Simulation summary

compound; symmetry; system; experimental value; functional; remark; result
monoclinic AlBr4Cl2Lu; C2, #5; -; -; HSE06+D3; -; "highest zone-centre vibration of the computed cell 349.5 cm⁻¹; energy of mixing from LuAlCl6 and LuAlBr6 in the C2 structure 1.285 meV/atom"
CoPdCu2In; P3m1; -; -; r²SCAN; not the ground state; "density 8.868 g/cm³; mean distance to the nearest neighbour 2.507 Å; lattice constant a 4.062 Å; lattice constant c 5.336 Å; mean distance from the Cu site to its 11 nearest neighbours 2.618 Å"
tetragonal CuGaHg2S4; I-4, #82; -; -; r²SCAN; without LO-TO splitting; highest zone-center phonon frequency 338 cm-1
La4Pt4SbAs3; Imm2; -; -; r²SCAN; -; volume 23.3 Å³/atom
RbKTl2Br3Cl; Pm; -; -; LDA; -; mean electron effective mass 0.39 m_e
monoclinic Ca2N3Sb; C2/c, #15; -; -; PET-OMat-S+D3(BJ) (machine-learned potential); -; highest zone-centre vibration of the computed cell 650.5 cm⁻¹
rhombohedral C4CaMg3N8; R-3m, #166; -; -; PET-OMAD-S (machine-learned potential); -; bulk modulus 93 GPa
cubic F6LiP; Fm-3m, #225; -; -; HSE06+BSE; -; "binding energy of the lowest direct exciton 3.424 eV; energy of the lowest bright exciton 8.313 eV; refractive index at 589 nm with excitons 1.388"
monoclinic As2In2KORb; Cm, #8; +2.25% [010]/[100] shear strain; -; HSE06; -; lowest optical phonon at the zone centre (negative if imaginary) 59.85 cm⁻¹
In2GaNSb2; P3m1; -; -; r²SCAN; -; "Drude plasma energy (mean over directions) 1.988 eV; Drude plasma energy (in the basal plane) 2.265 eV; Drude plasma energy (along c) 1.263 eV; resistivity times mean free path, ρλ (mean over directions) 67.75 10⁻¹⁶ Ω m²; resistivity times mean free path, ρλ (in the basal plane) 53.34 10⁻¹⁶ Ω m²; resistivity times mean free path, ρλ (along c) 147.3 10⁻¹⁶ Ω m²"
triclinic AlCdGaSe3Te; P1, #1; in the unit cell of CdInAlSe3Te; -; PBEsol; -; "lowest optical phonon at the zone centre (negative if imaginary) 56.83 cm⁻¹; mean electronic relative permittivity 7.527; long-wavelength refractive index (mean over directions) 2.744"
orthorhombic AsBInP; Pmm2, #25; -; -; r²SCAN; -; volume 19.0 Å³/atom
Ba2SiS4; Ama2; -; -; PBEsol; -; "hole mass (harmonic mean over directions) 1.253 m_e; shear modulus (Hill average) 15.17 GPa; Young's modulus (Hill average) 39.69 GPa; Poisson's ratio (Hill average) 0.308; longitudinal speed of sound in a polycrystal 3.830 km/s"
CaMgGe; Pnma; -; -; PBEsol; -; "shear modulus (Hill average) 39.57 GPa; Young's modulus (Hill average) 94.06 GPa; Poisson's ratio (Hill average) 0.189; longitudinal speed of sound in a polycrystal 5.557 km/s; transverse speed of sound in a polycrystal 3.443 km/s; elastic Debye temperature 399.1 K"
cubic PtRh; Pm-3m, #221; -; -; MACE-MPA-0 (machine-learned potential); -; volume 15.6 Å³/atom
orthorhombic IrW; Cmmm, #65; -; -; r²SCAN+SOC; -; "density of states within about 0.2 eV of the Fermi level 0.721 states/eV per atom; mean Fermi velocity 3.903 10⁵ m/s"
Sb2CrO2Te3; I4/mmm; on the lattice of Sb2CrO2Se3; -; PBEsol; without LO-TO splitting; highest zone-center phonon frequency 441 cm-1
monoclinic AgCuV10; C2/m, #12; -; -; LDA; doubtful: it includes the strain energy of another functional's geometry; formation energy 0.12 eV/atom
tetragonal Na2S4SiZn; I-4, #82; -; -; PBEsol; -; "shear modulus (Hill average) 9.22 GPa; Young's modulus (Hill average) 25.50 GPa; elastic constant C11 77.38 GPa; elastic constant C12 29.02 GPa; elastic constant C13 33.32 GPa"
SrCa3O4; P-43m; -; -; HSE06+BSE; -; refractive index at 589 nm with excitons 1.913
trigonal Sc2CH2; P-3m1, #164; -; -; HSE06; without LO-TO splitting; highest zone-center phonon frequency 1180 cm-1
cubic N2Pt; Pa-3, #205; +0.75% [001] uniaxial strain; -; r²SCAN; -; "lowest optical phonon at the zone centre (negative if imaginary) 178.0 cm⁻¹; mean electronic relative permittivity 18.16; long-wavelength refractive index (mean over directions) 4.261"
tetragonal Au4InLaZn; I-4m2, #119; -; -; PBEsol; -; phonon-limited resistivity at 300 K 23.3 μΩ cm
tetragonal O3W; P4/nmm, #129; -; "a = 5.25, c = 3.915 Å (α (tetragonal), phase stable 720 to 900 C); O3W (P21/c): density 7.16 g/cm³ (crystalline, approximate)"; r²SCAN; -; "lattice constant a 5.301 Å; lattice constant c 3.969 Å; density 6.904 g/cm³; mean distance to the nearest neighbour 1.817 Å; mean distance from O to its nearest neighbour 1.843 Å"
monoclinic Cd5PbSe6; C2/m, #12; -; -; PBEsol; -; "mean distance from Pb to its 6 nearest neighbours 2.970 Å; mean distance from Cd to its 6 nearest neighbours 2.831 Å"
orthorhombic As4GeK4Si; I222, #23; -; -; ωB97X; -; theoretical band gap 5.78 eV
tetragonal CuInNi2; P4/mmm, #123; -; -; r²SCAN; without LO-TO splitting; highest zone-center phonon frequency 247 cm-1
tetragonal GeN4Y2Zn; I-4, #82; -; -; LDA; without LO-TO splitting; highest zone-center phonon frequency 679 cm-1
rhombohedral Be2CdS5Zn2; R3m, #160; -; -; HSE06; -; theoretical band gap 3.22 eV
tetragonal AgGeO4Sc; I-4, #82; -; -; LDA; doubtful: it includes the strain energy of another functional's geometry; formation energy -2.10 eV/atom
tetragonal AlCrCu; P4/nmm, #129; -; -; r²SCAN; -; volume 12.3 Å³/atom
cubic LuN4Zr3; Pm-3m, #221; -; -; MACE-MPA-0 (machine-learned potential); -; bulk modulus 247 GPa